DFT results

RPBE//rev-vdW-DF2 predicts that the reaction SiH3SiH2* → SiH3* + SiH2* on Cu(111) has an intrinsic activation energy of the surface step, from the adsorbed reactant of 0.16 eV.